First-principles data

Hf3ZrO8 (P-4m2); LDA; mean atomic volume: 10.6 Å^3/atom
B1 strontium sulfide; WC (remark: without LO-TO splitting); ω$_{max}$(Γ): 193 cm-1 [experimental value: zone-centre TO phonon 194 cm⁻¹ (NaCl type)]